DFT results

formula & symmetry & system & theory & remark & result \\
\hline
aqueous oxidation of the Si-H bond of Si-H on the dimer of a nine-atom cage cut from Si(100) and capped with H (a cluster model of silicon) by H2O2 & - & 3 further explicit waters, etchant at 1 mol/L, multistep oxidation & PBE0-D3(BJ)/SMD//B3LYP-D4 & this method missed its lab check & largest free energy barrier at 25 °C measured from the reactants or any preceding minimum 126.0 kJ mol⁻¹; log10 of the per-bond transition state theory rate in s⁻¹ at 25 °C in 1 M etchant -9.3 \\
gas-phase reaction cod → cyclo[CH2CHCHCH2CHCHCHCH] + H2 & - & cod: 1,5-cyclooctadiene & r2SCAN+rVV10//PBE0-D3(BJ) & the same calculation in ωB97M-V missed its lab check on main-group barriers & transition-state enthalpy relative to reactants at 298 K, one step 250.0 kJ mol⁻¹ \\
single Cu adatom on Zn-substituted W(110) (Zn in 1/4 of the top layer) & - & - & r2SCAN+rVV10 & the added element's arrangement is assumed & nearest-neighbor W distance at the lowest-energy site 2.51 Å; height above the topmost atom of the clean surface at the most stable adsorption site 1.52 Å; Bader charge q in the most favorable site -0.26 e; absolute Hirshfeld spin moment of the adatom at its most stable site 0.00 Bohr magnetons \\
amorphous Si3N4 with 4.3 NH2 and 4.3 NH per nm² & - & C atom (bonded to 3 H and Al; one of 2 alike) of intact adsorbed AlMe2Cl, coverage 0.86 per nm² & HSE06 ΔSCF on r2SCAN+rVV10 geometries & its lab check passed, but had no case like this; one small patch, and a learned potential made the glass; the surface is metastable, as it has a lower form & C 1s XPS binding energy referred to the vacuum level of the surface before adsorption and calibrated to a single measured peak 287.10 eV \\
polar orthorhombic (Pca21) Hf$_{0.5}$Zr$_{0.5}$O$_2$ with Gd on 6.25% of the cation sites and compensating vacancies on 1.56% of the O sites & - & (001) film at -2% biaxial strain, one quasi-random Hf15Zr15Gd2O63 cell, uniform polarization reversal with oxygen crossing the cation planes, through Pbcm & DFT-LDA & not checked against measurements & energy of the switched state relative to the initial state, with the dopant sites unchanged 2.5 meV per formula unit; ferroelectric polarization P$_s$ along c, half of the total reversal 2P_s 66.5 μC/cm2 \\
O-doped wurtzite Al$_{0.67}$Sc$_{0.33}$N with O on 12.5% of anion sites and charge-compensating vacancies on 4.17% of cation sites & - & stress-free, one quasi-random Al30Sc16N42O6 cell, lowest unconstrained path found for polarization reversal in 48 formula units & r2SCAN+rVV10 & not checked against measurements & ferroelectric switching barrier 67.0 meV per formula unit \\
Ru (ruthenium) & P6$_3$/mmc, hexagonal & in tension along [0001], other stresses relaxed & DFT (PBEsol) & not checked against measurements; in r2SCAN an instability sets in before the peak & engineering tensile strain at peak stress 17.5 % \\
the gas-phase dissociative ionization e⁻ + NbCl3 → NbCl2 + Cl⁺ + 2 e⁻ & - & - & r2SCAN-D4//ωB97X-D3(BJ) & not checked against measurements & E$_{th}$ (thermochemical, 0 K) 17.42 eV \\
β-Ga2O3 & C2/m & Fe on Ga's site next to interstitial H, charge +1, spin 5/2, on the Ga site with 6 O at a mean 2.00 Å, about Cs symmetry, nucleus: Ga with 6 O at 1.93 to 2.08 Å, 3.06 Å from the atom with the most spin, mean of 2 alike & PBEsol on HSE06 geometries & - & ⁶⁹Ga quadrupole coupling constant 8.65 MHz; net unpaired spin inside the atomic Voronoi polyhedron 0.006 electrons \\
isolated neutral Cu–Sb atom pair & - & lowest electronic state found, spin-unrestricted & scalar-relativistic r2SCAN & - & ⟨S²⟩ value at R = 0.7 Å 0.00; ⟨S²⟩ value at R = 0.8 Å 0.00; ⟨S²⟩ value at R = 0.9 Å 0.00; ⟨S²⟩ value at R = 1 Å 0.00; ⟨S²⟩ value at R = 1.1 Å 2.01; ⟨S²⟩ value at R = 1.2 Å 2.01 \\
gas-phase dissociation BH3(NMe3) → BH3 + NMe3 & - & - & ωB97M-V//ωB97X-D3(BJ) & not checked against measurements & bond dissociation energy D_0 1.52 eV \\
adsorbate-free CoSi$_2$(111) cut to expose an intact Si-Co-Si sandwich layer & - & Ta atom (in C8H24N4Ta; bonded to 4 N, and to Co and Si of the surface) of reacted Ta(NMe2)5 (split into C8H24N4Ta (on Co and Si) and C2H6N (on Si)), coverage 0.91 per nm² & r2SCAN ΔSCF on r2SCAN+rVV10 geometries & not checked against measurements; other products may be lower; less sure for a transition metal in a compound & core-level Ta 4f7/2 binding-energy shift (relative to Ta bonded to 5 N in gaseous Ta(NMe2)5, after adding the adsorbate-free surface's work function) 0.14 eV; initial-state part of the Ta 4f7/2 shift (relative to Ta bonded to 5 N in gaseous Ta(NMe2)5, after adding the adsorbate-free surface's work function) 2.84 eV; final-state (screening) part of the Ta 4f7/2 shift (relative to Ta bonded to 5 N in gaseous Ta(NMe2)5, after adding the adsorbate-free surface's work function) -2.70 eV \\